First-principles data

| compound | space group | system | method | remark | result |
|---|---|---|---|---|---|
| Mo diffusion along the Σ7 (21-30)[0001] symmetric tilt grain boundary in hcp Ru | - | - | DFT-r2SCAN | this method missed its lab check | Q ∥ [4-510] (incl. any defect formation) 3.75 eV |
| polar Pca2_1 ZrO2(001) slab between the Ti faces of two TiN(111) electrodes shorted together | - | 8 cation planes thick, rock-salt TiN strained to fit the film, abrupt single-domain model, polarization counted from cubic fluorite, with 1/2 F added for each outermost cation at its top interface, polarized toward the top interface, at the interface that the polarization points away from | r2SCAN+rVV10 | not checked against measurements | interplanar distance from the film's interfacial cation layer to the nearest electrode plane 2.79 Å; interface-plane rumpling on the electrode side 0.15 Å; Bader charge per unit area of the electrode half nearer the interface 5.99 e/nm²; Bader atomic charge averaged over the film's outermost O atoms -1.41 e; max. height of film O above the film's terminating cation layer 1.65 Å |
| m-ZrO2 | - | Tc_Zr, N↑ − N↓ equivalent to 2 μB at q = -3 and 1 μB at q = -4, higher-lying local minimum at q = -3 | DFT-r2SCAN | one charge is never the lowest (negative U); one vibration describes it poorly; from an extrapolated curve; such values missed their lab check | Huang–Rhys factor S for relaxation in charge state -4 from the geometry of charge state -3 50 |
| TiN | Fm-3m, No. 225 | ordered substitutional alloy with Co occupying 1/8 of the Ti sites, neutral Ti7CoN8 cell of symmetry Fm-3m, in tension along [100], other stresses relaxed | DFT-r2SCAN | - | net magnetic moment M per 16-atom cell at tensile strain ε = 0% 2.57 Bohr magnetons; net magnetic moment M per 16-atom cell at tensile strain ε = 1% 2.57 Bohr magnetons; net magnetic moment M per 16-atom cell at tensile strain ε = 2.5% 2.54 Bohr magnetons; net magnetic moment M per 16-atom cell at tensile strain ε = 5% 2.51 Bohr magnetons; net magnetic moment M per 16-atom cell at tensile strain ε = 7.5% 2.47 Bohr magnetons; net magnetic moment M per 16-atom cell at tensile strain ε = 10% 2.43 Bohr magnetons |
| bare Mo(110) | - | F atom (bonded to Si) of intact adsorbed SiF2, coverage 0.89 per nm² | r2SCAN ΔSCF on r2SCAN+rVV10 geometries | not checked against measurements | ΔBE(F 1s) vs. F bonded to Si in SiF2(g) (adsorbate-free surface work function Φ added) -3.18 eV; F 1s BE shift, initial-state part (adsorbate-free surface WF added, reference: F bonded to Si in gas-phase SiF2) -0.51 eV; electronic relaxation part of the work-function-corrected fluorine 1s XPS shift vs. F attached to Si in SiF2 vapour (Φ of the adsorbate-free surface added) -2.67 eV |
| low-cristobalite SiO2(101) (single-silanol coverage: 4.9 nm⁻²) | - | band of the Si-O stretch of OH bonded to Si (mixed with the wag of CH2 bonded to C and Ru; motion of the slab's own bonds; the higher in wavenumber of 2 such; one mode per cell) at the reacting site after the step O-H* + Ru(EtCp)(dmpd) → O-Ru(dmpd)* + EtCpH (dmpd = 2,4-dimethylpentadienyl), 1.6 nm² per periodic cell | r2SCAN+rVV10 | not checked against measurements; the product may have lower forms | per-cell infrared absorption intensity for light polarized normal to the surface 6.8 km/mol |
| β-Si3N4(0001) with 6.0 OH and 6.0 NH per nm², after adsorbing 1.3 HF per nm² | - | 1.50 nm² cell | r2SCAN+rVV10 | a rebuilt layer, which a real surface needn't reach; the starting surface has a lower form | ⟨q_Bader⟩ before modification, lifted surface N bonded to 1 added H -2.01 e; ⟨q_Bader⟩ after modification, lifted surface N bonded to 1 added H -1.10 e |
| hydroxylated (0001) slab of wurtzite ZnO (bridging OH: 5.6 nm⁻²) | - | surface Zn atom (bonded to 3 O, and to N of the adsorbate; 1.2 Å below the adsorbate-free surface's top heavy atom) beside intact adsorbed SiMe3(NMe2), adsorbate coverage of 0.92 per nm² | PBEsol ΔSCF on r2SCAN+rVV10 geometries | its lab check passed, but had no case like this; the slab has an unscreened polarization field; the slab's own field lowers the top's lines by roughly 0.2 eV against the substrate's; a bond of the surface opens | Zn 2p3/2 binding energy shift relative to the substrate peak 0.62 eV |